When YLaO3 (R-3) is calculated with DFT-r2SCAN, the static εr is 18.6. In the lab, YLaO3 (Pnma) shows a static permittivity of 29 (film, La2O3 and Y2O3 combined 1:1).
We ran DFT-PBEsol on GaLiSTe (I212121) and found that its static εr is 9.7.
When anticotunnite Li2O (+2.4% biaxial strain parallel to (001)) is calculated with r2SCAN+D3(BJ)-ATM, the static εr is 16.2. As measured, unstrained Li2O (Fm-3m) has a static permittivity of 6 (at 7-15 GHz, before irradiation, microwave cavity perturbation).
When tetragonal BaO2 (I4/mmm) (+1.5% uniaxial strain along [001]) is calculated with DFT-r2SCAN, the static εr is 14.2. When unstrained BaO2 (C11, I4/mmm) is measured, the static permittivity is 10.7 (at 2 MHz).
We ran r2SCAN+D3(BJ)-ATM on InGaAs2O8 (C2) and found that its static εr is 5.9.
When titanite-type CaGe2O5 (C2/c) (+2% biaxial strain parallel to (001)) is calculated with DFT-r2SCAN, the static εr is 11.6. In the lab, unstrained CaGe2O5 (phase not stated) shows a static permittivity of 10.9 (ceramic, at 10 GHz).
When Cu4TiTe4 (I-42m) (at 8 GPa) is calculated with DFT-r2SCAN, the static εr is 13.5.
We ran DFT-r2SCAN on FrNa2AsS4 (I-42m) and found that its static εr is 6.8.
We ran DFT-r2SCAN on Tl2Li3Br5 (C2/m) (+0.5% biaxial strain parallel to (001)) and found that its static εr is 16.0.
We ran DFT-r2SCAN on ordered Mg0.2Zn0.8S0.8Se0.2 (R3m) (+2% biaxial strain parallel to (0001)) and found that its static εr is 8.7.
We ran DFT-PBEsol on ordered Mg0.2Zn0.8S0.6Te0.4 (Imm2) (+2% [100] uniaxial strain) (remark: doubtful) and found that its static εr is 10.1.
We ran DFT-PBEsol on Ac4Se3SCl4 (P-43m) and found that its static εr is 12.7.
We ran DFT-PBEsol on HfSi2GeO8 (Cmm2) and found that its static εr is 33.8.
We ran DFT-PBEsol on ordered Al2S2Te0.5Se0.5 (Imm2) and found that its static εr is 7.9.
We ran DFT-PBEsol on CaKI2Br (P1) and found that its static εr is 6.3.
We ran DFT-PBEsol on CsZnGaF6 (P312) and found that its static εr is 5.8.